DFT results

Within HSE, TaMo4 (R-3m, no. 166) is found to have a theoretical energy gap of 0.00 eV.